Within HSE06, MgAl in Pmmm is found to have a near-Fermi-level density of states (DOS, window half-width ≈ 0.4 eV) of 0.336 states/eV per atom. GaAl5N3As3 in P3m1, trigonal was studied in LAK, where its near-Fermi-level density of states (DOS, window half-width ≈ 0.4 eV) equals 0.052 states/eV per atom. Within PBEsol, SrAu2ZnAl2 in C2/m, monoclinic is found to have a near-Fermi-level density of states (DOS, window half-width ≈ 0.4 eV) of 0.338 states/eV per atom and a highest zone-center phonon frequency of the computed cell of 307.8 cm^-1. ZrTa3Si4Te4 in I4mm, tetragonal was studied in rVV10, where its near-Fermi-level density of states (DOS, window half-width ≈ 0.4 eV) equals 0.396 states/eV per atom, its polycrystalline shear modulus in the Voigt-Reuss-Hill approximation equals 31.31 GPa, its modulus of elasticity (Hill average) equals 79.01 GPa, its highest zone-center phonon frequency of the computed cell equals 398.7 cm^-1, its mixing enthalpy with respect to P4/nmm TaSiTe and P4/nmm ZrSiTe equals 5.650 meV per atom and its ν (Hill average) equals 0.262. Within SCAN+rVV10, alpha-titanium is found to have a near-Fermi-level density of states (DOS, window half-width ≈ 0.4 eV) of 1.145 states/eV per atom. Within PBEsol, SnPb5SiC in I-4, tetragonal is found to have a near-Fermi-level density of states (DOS, window half-width ≈ 0.4 eV) of 0.282 states/eV per atom and a highest zone-center phonon frequency of the computed cell of 437.6 cm^-1. NiCuS2 in P-4m2, tetragonal was studied in rev-vdW-DF2, where its near-Fermi-level density of states (DOS, window half-width ≈ 0.4 eV) equals 1.021 states/eV per atom. ZrTaB4 in P6/mmm, hexagonal (m/n superlattice, m = 1, n = 1) was studied in WC, where its near-Fermi-level density of states (DOS, window half-width ≈ 0.4 eV) equals 0.233 states/eV per atom. V2Pd8NiRu in C2/m was studied in r2SCAN, where its near-Fermi-level density of states (DOS, window half-width ≈ 0.4 eV) equals 1.050 states/eV per atom. W2ZnO4 in Fd-3m (-2.25% biaxial strain in the (111) plane) was studied in r2SCAN, where its near-Fermi-level density of states (DOS, window half-width ≈ 0.4 eV) equals 0.410 states/eV per atom, its E_strained − E_unstrained equals 2.225 meV per atom and its ⟨σ_∥⟩ (tension positive) equals -1.145 GPa. HfZrMoN3 in P-6m2, hexagonal was studied in r2SCAN+SOC, where its near-Fermi-level density of states (DOS, window half-width ≈ 0.4 eV) equals 0.527 states/eV per atom. CoIrGe2 in Pmn21, orthorhombic was studied in r2SCAN-L, where its near-Fermi-level density of states (DOS, window half-width ≈ 0.4 eV) equals 0.714 states/eV per atom and its mixing enthalpy with respect to Pnma CoGe and Pnma IrGe equals 11.42 meV per atom.